Computed values

HSE06 predicts that Ge3O4 (space group Pbam) (+1.12% [100]/[010] shear strain) has a calculated band gap of 2.27 eV.
HSE06 gives LiNbS2 (space group P-6m2) a calculated band gap of 0.87 eV.